compound	system	method	result
tetragonal GeO₂	Mgᵢ center, net charge +2 e	GGA-PBEsol	Mg-O bond length (2 nearest O atoms) 1.86 angstrom; Mg–O bond-stretching stiffness for each of the 2 O atoms closest to Mg 12.8 eV/Å²; distance from Mg to each of its 3rd to 6th closest O neighbors 2.05 angstrom; Mg–O stretching force constant for the 3rd to 6th nearest O atoms 3.1 eV/Å²
monoclinic HfO₂	Mg_Hf center, q = +1, spin S = 1/2	GGA-PBEsol	nearest-neighbor Mg–O distance 2.03 angstrom; magnesium–oxygen separation for the 2nd to 3rd closest neighbouring oxygen atoms 2.04 angstrom; d(Mg–O) for the 4th nearest O atom 2.07 angstrom; d(Mg–O) for the 5th nearest O atom 2.15 angstrom; d(Mg–O) for the 6th nearest O atom 2.22 angstrom; d(Mg–O) for the 7th nearest O atom 2.41 angstrom